Q: What does HSE06 give for interstitial Fe in monoclinic Ga2O3 (remark: a lower state may be missing; this method missed its lab check on levels)?
A: The zero phonon line (electron capture at charge +3) is 2.12 eV, the relaxation energy (electron capture at charge +3) is 1.19 eV, the emission peak if radiative (electron capture at charge +3) is 0.93 eV and the emission width at 300 K (electron capture at charge +3) is 0.72 eV.

Task: estimate the r2SCAN result for an extra O atom in amorphous Ru37Ta37N26 (in one cell, at the most stable site, with nearby atoms Ta 2.05, Ta 2.15, Ta 2.17 Å away) (remark: a learned potential made the glass).
Answer: vibrational frequency of O in the fixed host (lowest of three modes) 268 cm⁻¹, vibrational frequency of O in the fixed host (middle of three modes) 448 cm⁻¹ and vibrational frequency of O in the fixed host (highest of three modes) 511 cm⁻¹

Q: What does transition-state theory on HSE06//r2SCAN+rVV10 with r2SCAN+rVV10's prefactor give for a single Mo adatom on monolayer WSe2 (remark: the same calculation in r2SCAN+rVV10 missed its lab check on barriers; only a scale, as the barrier is under 3 kT)?
A: The rate per path of hopping in the easiest direction (25 °C) is 4.9e+11 s⁻¹, the rate per path of hopping in the easiest direction (100 °C) is 6.1e+11 s⁻¹, the rate per path of hopping in the easiest direction (250 °C) is 7.8e+11 s⁻¹ and the rate per path of hopping in the easiest direction (400 °C) is 9e+11 s⁻¹.

Q: What does r2SCAN+rVV10 give for one H2O molecule in glassy SiO_x at x = 1.75 (Si40O70 structural model) (at one cell's lowest site, centred 2.71 Å from the nearest atom of the undisturbed glass, closest contact H to O 1.90 Å, at rest) (remark: the glass is a bond-switching model)?
A: The harmonic wavenumber of the guest with the glass held still (7th highest mode) is 230 cm-1, the harmonic wavenumber of the guest with the glass held still (8th highest mode) is 140 cm-1 and the harmonic wavenumber of the guest with the glass held still (9th highest mode) is 130 cm-1.

Q: What does HSE06 give for interstitial C in β-Si3N4 (charge +1, spin 1/2, about C1 symmetry, nucleus: Si with 4 N at 1.71 to 1.91 Å, 2.76 Å from the atom with the most spin) (remark: the isotropic part lacks core polarization)?
A: The isotropic ²⁹Si hyperfine coupling a is -55.9 MHz and the axial ²⁹Si hyperfine coupling b (A∥ = a + 2b) is -3.89 MHz.

Task: estimate the r2SCAN with semicore states result for an O atom (bonded to 4 In at 2.13 to 2.29 Å) in amorphous In-Ga-Zn oxide (In:Ga:Zn = 2:1:1) (defect-free, quenched sample 3) (remark: such values missed their lab check; a learned potential made the glass).
Answer: quadrupole coupling C_Q of ¹⁷O -2.02 MHz

Q: What does r2SCAN+rVV10 give for the band of the bend of OH bonded to Si (mixed with the skeletal bend at CH bonded to two C and Hf; Si-O stretch of OH bonded to Si; the lower in wavenumber of 2 such; one mode per cell) at the reacting site after the step O-H* + Hf(MeCp)2Me(OMe) → O-Hf(MeCp)2(OMe)* + CH4 on hydroxylated (101) face of α-cristobalite SiO2 with 4.9 OH nm⁻² present as single silanols (1.6 nm² cell) (remark: not checked against measurements; the product may have lower forms)?
A: The infrared intensity (per cell, field normal to the surface) is 24 km/mol.

Q: What does LAK on r2SCAN geometries give for a Zn atom (neighbours O at 1.87, 1.95 and 1.97 Å; nearest metal In at 2.98 Å; 2.03 Å from the defect) at an O vacancy (charge +1; the missing O was bonded to 1 In, 1 Ga and 1 Zn; nearest metals In at 1.8 Å, Zn at 2.0 Å, Ga at 2.8 Å, In at 3.6 Å and Zn at 4.0 Å) in underdense amorphous InGaZnO4 of density 4.75 g/cm³ (remark: not checked against measurements; a learned potential made the glass; the isotropic part lacks core polarization; this form is never the stable one in HSE06)?
A: The isotropic ⁶⁷Zn hyperfine coupling is 21.1 MHz, the principal ⁶⁷Zn hyperfine value (smallest in size) is 13.0 MHz, the principal ⁶⁷Zn hyperfine value (middle in size) is 16.0 MHz and the principal ⁶⁷Zn hyperfine value (largest in size) is 34.3 MHz.

Task: estimate the HSE06 ΔSCF on r2SCAN+rVV10 geometries result for a C atom (bonded to 3 H and C) of intact adsorbed acetic acid on amorphous Al2O3 with 7.2 OH per nm² (coverage 0.90 per nm²) (remark: not checked against measurements; one small patch, and a learned potential made the glass; the surface is metastable, as it has a lower form).
Answer: core-level C 1s binding-energy shift (relative to C bonded to 3 H and C in gaseous AcOH) -0.32 eV

Task: estimate the harmonic transition-state theory on rev-vdW-DF2 result for the reaction ScI* + H* → Sc* + HI* on Al/Sc-terminated Al3Sc(111) (remark: this method missed its lab check on barriers; no saddle, and the path may rise further).
Answer: log10 of the forward rate constant in s⁻¹ (200 °C, per site at unit coverages) -14.5, log10 of the forward rate constant in s⁻¹ (300 °C, per site at unit coverages) -9.4 and log10 of the forward rate constant in s⁻¹ (400 °C, per site at unit coverages) -5.8

Q: What does RPBE//r2SCAN+rVV10 give for the clean Cu(110) surface after uptake of 11.2 Br atoms/nm² (0.72 nm² cell) (remark: a rebuilt layer, which a real surface needn't reach; r2SCAN+rVV10 missed its lab check on level shifts)?
A: The work function is 5.67 eV and the change in work function from the unmodified surface is 1.37 eV.

Q: What does r2SCAN-D4/SMD//B3LYP-D4 give for the water-only wet etch step on an oxidized Ta nitride surface (cluster TaO(OH)2-NHTaO(OH)2, Ta-N bond hydrolyzed) (3 further explicit waters, in pure water, hydrolysis) (remark: this method missed its lab check; the metal has fewer neighbors than in many solids, so may react far more easily than its film; the metal may hold too few waters; ωB97M-V's barriers on metals are below measured ones; forms with a further bridge, which can be much lower, were left out)?
A: The Gibbs energy barrier at 25 °C (largest rise from the reactants or any minimum reached first) is 41.8 kJ/mol and the log10 of the Eyring rate per bond in s⁻¹ (25 °C, in pure water) is 5.5.